Computed values

Q: What does r2SCAN give for BaAu12Al6 (R-3m)?
A: The Im ε_inter at ħω = 0.5 eV is 147, the Im ε_inter at ħω = 0.75 eV is 88, the Im ε_inter at ħω = 1 eV is 59, the Im ε_inter at ħω = 1.25 eV is 34, the Im ε_inter at ħω = 1.5 eV is 24 and the Im ε_inter at ħω = 2 eV is 14.